## stibnite (Sb₂S₃), interstitial F
DD-RSH-CAM results
remark: the guest may have taken a host atom's site
shortest F–Sb separation, defect charge +5: 1.93 angstrom